{"compound": "ordered Hf0.6Ti0.4S0.8Se1.2", "system": "vanadium substitutional on Ti (next to 1 S and 5 Se) in a sheet, 1/4 substitution", "method": "r2SCAN meta-GGA", "length of lattice vector a [angstrom]": 3.627, "cell length b [angstrom]": 15.84, "thickness between the outermost atoms [angstrom]": 3.218, "avg. dopant–NN distance (6 neighbors) [angstrom]": 2.542, "relative change in area per atom [%]": -0.772}
{"compound": "ordered In0.2Ga0.2Al0.6P(100) surface", "space_group": "No. 44", "system": "7.8 Å thick", "method": "HSE06 hybrid DFT", "E_vac − E_VBM [eV]": 5.97}
{"compound": "barium mercury selenide BaHgSe2", "space_group": "No. 26", "system": "Cd substitutional on Hg (3-fold site), dopant: Cd, 12.5%", "method": "HSE06 hybrid DFT", "length of lattice vector a [angstrom]": 4.406, "cell length b [angstrom]": 15.04, "unit-cell parameter c [angstrom]": 7.686, "avg. dopant–NN distance (3 neighbors) [angstrom]": 2.634, "volume change per atom [%]": -0.093}
{"compound": "platinum telluride Pt3Te8", "space_group": "No. 148", "method": "DFT (PBEsol)", "bulk modulus B0 [GPa]": 73}